Calculations on ScGaAl₂N₄ (space group Pmm2) (+1.5% equibiaxial strain in (001)) with PET-OMat-S (machine-learned potential) yield an energy relative to the unstrained structure of 3.252 meV per atom and a ⟨σ_∥⟩ (tension positive) of 2.865 GPa. Calculations on Sc₂GeMoO₈ (space group I4̄) with DFT-HSE06 yield a mean atomic volume of 10.5 A^3/atom. Calculations on HfNiP (space group P6̄m2) (biaxially strained by +2.4% in the (0001) plane, cell otherwise fixed) with DFT-r2SCAN yield a lowest Γ-point phonon frequency excluding acoustic modes (imaginary reported as negative) of 119.2 cm-1. With PBEsol+U, we obtain for ZnY2GeO6 (space group R-3) a theoretical E_g of 4.00 eV. Calculations on lead(IV) oxide (space group I4/m) with SOGGA yield a heat of formation of -0.85 eV atom⁻¹. In experiments on PbO2 (plattnerite, P42/mnm), the formation enthalpy is -277.4 kJ/mol (298.15 K). With v2-sregTM, we obtain for La2CoNiO6 (space group R-3) a maximum local spin moment of 1.381 μ_B. Calculations on Li₂CdThTe₄ (space group P2/m) with PET-MAD-S 1.6 (machine-learned potential) yield a heat of formation of -1.07 eV atom⁻¹. Calculations on strontium orthogermanate (space group Ama2) (-2% equibiaxial strain in (010)) with DFT-PBEsol yield an energy relative to the unstrained structure of 3.857 meV per atom and a ⟨σ_∥⟩ (tension positive) of -2.003 GPa.